Calculations on the (001) surface plane of orthorhombic Ge2 La1 Ni1 (space group Cmcm) (8.4 Å film) with r2SCAN yield an electronic density of states near the Fermi level (within about 0.2 eV) of 0.514 states/eV per atom.